Computed values

Task: estimate the r2SCAN+rVV10 result for Na2HgTe2 (Ibam).
Answer: crystallographic density Dx 5.47 g cm⁻³, decomposition energy (negative if stable) 16 meV atom⁻¹ and E_coh per atom 2.31 eV atom⁻¹